Computed values

Formula	System	Functional	Remark	Result
antipolar Pbca-Hf0.75Zr0.25O2 with 3.12% of the host cations replaced by titanium	stress-free, Hf23Zr8TiO64 SQS supercell, one configuration	HSE06 on r²SCAN+rVV10 geometries	not checked against measurements	calculated band gap Eg (counting any defect levels) 4.8 eV
antipolar Pbca-HfO2 with 6.25% of the host cations replaced by tin	Hf30Sn2O64 SQS supercell, one configuration, matched to the polar phase's (111) plane at +2% biaxial strain, own lowest-energy orientation	HSE06 on r²SCAN+rVV10 geometries	not checked against measurements	calculated band gap Eg (counting any defect levels) 5.4 eV
bilayer of GaSe-type GaInSe2 (Se-In-Ga-Se from the bottom) on GaSe-type GaInSe2 (Se-Ga-In-Se from the bottom) in AbbA BccB stacking	stacking sequence read from the bottom up, capital letters denote anions	HSE06 on r²SCAN+rVV10 geometries	not checked against measurements	calculated band gap Eg 1.9 eV
Sc-doped antipolar orthorhombic Pbca Hf0.5Zr0.5O2 with 12.5% Sc on the cation sites and 3.12% charge-compensating O vacancies on the O sites	Hf14Zr14Sc4O62 SQS supercell, one configuration, matched to the polar phase's (001) plane at -2% biaxial strain, own lowest-energy orientation	LDA	not checked against measurements	calculated band gap Eg (counting any defect levels) 3.7 eV
P42/nmc-phase HfO2 with 12.5% La and 6.25% Si cation substitution, compensated by vacancies on 3.12% of the O sites	stress-free, Hf26La4Si2O62 SQS supercell, one configuration	HSE06	not checked against measurements; the tetragonal cell is distorted, and is tetragonal only on average	calculated band gap Eg (counting any defect levels) 5.9 eV
monoclinic (P21/c) Hf0.5Zr0.5O2 with S on 1.56% of the anion sites	stress-free, one quasi-random Hf16Zr16O63S cell	PBEsol	not checked against measurements	calculated band gap Eg (counting any defect levels) 3.0 eV
(La + Sb)-doped rutile TiO2 (16-f.u. cell, Ti sites substituted with 1 La and 1 Sb)	stress-free P1 structure, lowest-energy arrangement identified	HSE06 on r²SCAN+rVV10 geometries	not checked against measurements; the rutile cell is partly reconstructed; the rutile cell can't hold a distortion that may lower it	calculated band gap Eg 3.5 eV
polar o-HfO2 co-doped on the cation sublattice with Sr (6.25%) and Mo (6.25%)	σ = 0, Hf28Sr2Mo2O64 SQS (one configuration), homogeneous P reversal through P4_2/nmc	HSE06 on r²SCAN+rVV10 geometries	-	calculated band gap Eg (at the transition state) 3.5 eV